Simulation summary

Zr₃GeO₈ (No. 121), Sn-on-Zr substitution (Sn(Zr)) (8-fold site), 1 out of 12
functional: DFT (r2SCAN)
a: 5.013 Å
c-axis length: 10.48 Å
average distance from the dopant site to its 8 nearest neighbors: 2.196 Å
ΔV_atom/V_atom: -0.175 %

YMnGe (No. 129), (101) facet, 10.3 Å thick film
functional: DFT-PBEsol
work function φ: 4.16 eV

RbCaCO₃F (No. 187), (112̄0) facet, 12.8 Å thick film
functional: DFT-PBEsol
VBM depth below vacuum: 5.61 eV

ThCr2Si2-type SrCo₂Si₂, (100) facet, 7.8 Å thick film
functional: DFT-PBEsol
surface energy σ: 1.63 J m-2